Calculated properties

[r²SCAN] yttrium palladium germanide (YPd₂Ge₂) (space group I4/mmm), uniaxial [100] strain of +1%: calculated energy band gap = 0.00 eV
[DFT-LDA] HfS2Cl2 (space group P-1): me* = 2.47 m0
[AM05] Mg₄ScAg intermetallic (space group P4/mmm): E_form = -0.09 eV per atom
[HISS] ordered InP₀.₈Sb₀.₂ (space group R3m): calculated energy band gap = 0.23 eV